Computed values

## SiC (F-43m), N on Si's site at the antiphase boundary on (110), after sliding sideways from the ideal structure, charge +1
r²SCAN results
remark: not checked against measurements; the reference site may not be converged
segregation energy (on the site nearest the fault plane, negative if bound): -2.977 eV